Computed values

[PBEsol] PbHfN2 (Ima2, #46): mean atomic volume = 17.7 Å³ per atom
[PET-OMat-S (machine-learned potential)] CoCu (P4/mmm), 1 + 1 superlattice: ΔE_f = 0.17 eV/atom
[r2SCAN] Ni2GeAl (P4/mmm, #123) (remark: doubtful: it includes the strain energy of another functional's geometry): ΔE_f = -0.33 eV/atom
[optB88-vdW] Pb2CGe (R3m, #160): density of states within about 0.4 eV of the Fermi energy = 0.273 states/eV per atom
[PET-OMat-S (machine-learned potential)] SrNaHg2 (Fm-3m): ΔE_f = -0.38 eV/atom
[rev-vdW-DF2] Bi2S3, nanosheet, bilayer, 180° twist, S on top of Bi: VBM depth below vacuum = 6.30 eV
[PBE+D3(BJ)] NbS2, nanosheet: density of states within about 0.2 eV of the Fermi energy = 0.600 states/eV per atom
[PBE] HfZrTi2Si4 (P-1, #2), m/n superlattice, m = 2, n = 2 (remark: doubtful: it includes the strain energy of another functional's geometry): ΔE_f = -0.81 eV/atom
[GW (G0W0 from PBEsol)] Be2Br3Cl (Cm, #8): theoretical band-gap energy = 7.84 eV
[PBE] NiAgCu2Al2 (P4mm), 2 + 2 superlattice: ΔE_f = -0.23 eV/atom
[PBE] PdPtGeSi (Pm, #6), m/n superlattice, m = 2, n = 2: mean atomic volume = 16.0 Å³ per atom
[optB88-vdW] Zr2Ta2C2PN (P4/mmm, #123), m/n superlattice, m = 1, n = 1: density of states within about 0.4 eV of the Fermi energy = 0.350 states/eV per atom
[vdW-DF2] TiS2, nanosheet, bilayer, 180° twist, S on top of S: VBM depth below vacuum = 6.16 eV
[r2SCAN] MnP-type PdGe (Pnma): density of states within about 0.4 eV of the Fermi energy = 0.260 states/eV per atom
[PET-OMat-S (machine-learned potential)] CoIrAl2 (P4/mmm, #123): ΔE_f = -0.76 eV/atom
[LDA] ZnSnO2 (P4/nmm, #129), m/n superlattice, m = 4, n = 4: ΔE_f = -1.44 eV/atom